{"compound": "a-In–Ga–Zn–O with cation ratio In:Ga:Zn = 1:3:6", "system": "O atom (bonded to 1 In, 1 Ga and 2 Zn at 1.86 to 2.21 Å), no defects, quench #6", "method": "r²SCAN", "remark": "such values missed their lab check; a learned potential made the glass", "quadrupole coupling C_Q of ¹⁷O [MHz]": 1.53, "field-gradient asymmetry η": 0.47}
{"compound": "m-ZrO2", "system": "complex formed by a substitutional Ca impurity at the Zr site and a substitutional Ta impurity at the Zr site, charge 0, spin 1/2, about C1 symmetry, nucleus: Ta with 7 O at 1.85 to 2.27 Å, part of the defect, 4.4 Å from the atom with the most spin", "method": "PBEsol on HSE06 geometries", "remark": "transition-metal guests' couplings missed their lab check; this charge is never the stable one; the PAW potential made test molecules' isotropic parts too large; the isotropic part lacks core polarization", "isotropic ¹⁸¹Ta hyperfine coupling a [MHz]": -1.41}
{"compound": "near-interface Si vacancy in HfO2/Si(001)", "system": "0.3 Å into the Si from interface 2, the lower (001) face of Si against HfO2, at a site bonded to 2 O + 2 Si", "method": "HSE06", "remark": "one site in one model", "net spin moment (charge state -2) [μB]": 0.00, "shortest distance across the vacancy, O-O (charge state -2) [Å]": 2.73, "largest Hirshfeld spin of one atom, on Si (charge state -2) [μB]": -0.10}
{"compound": "monoclinic HfO2", "space_group": "P21/c", "system": "S on O's site next to a vacancy of O, on the O site with 3 Hf neighbours at a mean 2.08 Å and the O site with 3 Hf neighbours at a mean 2.08 Å, net spin 0 μB at charge 0 and 1 μB at charge -1, in a metastable form at charge 0", "method": "r²SCAN", "remark": "one charge is never the lowest (negative U); this method missed its lab check", "transition level above valence band (0/-1) [eV]": 4.51, "transition level below conduction band (0/-1) [eV]": 0.08}
{"compound": "bare β-Ga2O3(010)", "system": "surface O atom (bonded to 2 Ga, and to Si of the adsorbate; 0.1 Å above the adsorbate-free surface's top heavy atom; O-Ga 1.90 to 2.23 Å, O-adsorbate Si 1.63 Å) beside reacted SiH(NMe2)3 (split into C4H12N2Si (on Ga and O), H (on Ga) and C2H6N (on Ga)), coverage 0.73 per nm²", "method": "HSE06 ΔSCF on r²SCAN+rVV10 geometries", "remark": "its lab check passed, but had no case like this; the surface is metastable, as it has a lower form; other products may be lower", "core-level O 1s binding energy (from the vacuum level of the adsorbate-free surface, calibrated to one measured line) [eV]": 537.06, "core-level O 1s binding-energy shift (relative to the substrate's own line) [eV]": 0.77}
{"compound": "amorphous In-Ga-Zn oxide (In:Ga:Zn = 1:3:2)", "system": "In atom (bonded to 5 O; to 6 O without the defect; 3.82 Å from the defect) at an O vacancy holding two H (charge 0; as two H on metals; the missing O was bonded to 1 Ga and 3 Zn; nearest metals Zn at 1.7 Å, Zn at 2.0 Å, Ga at 2.3 Å, Zn at 2.9 Å and Ga at 3.2 Å)", "method": "HSE06 on r²SCAN geometries", "remark": "such values missed their lab check, which had only other elements; a learned potential made the glass", "quadrupole coupling C_Q of ¹¹⁵In [MHz]": 233}
{"compound": "dissociation step *Hf(HI)NI → *HfNI + *HI on the (100) facet of HfN terminated by both Hf and N", "method": "rev-vdW-DF2", "remark": "a lower path, on which other bonds change too, may exist; freeing the products takes more than this barrier; the saddle is mainly another motion than the bond's breaking; a reactant or product has no intact minimum", "Hf-I distance in the transition state (breaking bond) [Å]": 3.25, "magnitude of the transition state's imaginary frequency (rigid slab) [cm-1]": 20, "net Bader charge on the adsorbate in the transition state [e]": -0.82, "zero-point correction to the forward barrier [eV]": 0.04}
{"compound": "zinc-blende CdTe", "space_group": "F-43m", "system": "Sn on Cd's site", "lab value": "CdTe (F-43m): defect level above the valence band = 0.8 eV (for Sn, deep donor, Sn2+/3+ level), defect level below the conduction band = 0.85 eV (for Sn, deep donor, Cd site)", "method": "HSE06", "remark": "spin-orbit coupling matters here, and is left out", "transition level above valence band (+2/+1) [eV]": 0.66, "transition level below conduction band (+2/+1) [eV]": 0.92, "transition level above valence band (+1/0) [eV]": 0.98, "transition level below conduction band (+1/0) [eV]": 0.60}